Within LDA, C8H6N2O2Se4 (space group P-1, triclinic) ((100)-plane biaxial strain: +1.6%, cell clamped out of plane) is found to have a calculated band gap of 0.68 eV.
INdO (space group P4/nmm, tetragonal) was studied in LDA+U+SOC, where its maximum local spin moment equals 2.787 μB and its largest orbital moment magnitude on any atom equals 2.854 μB.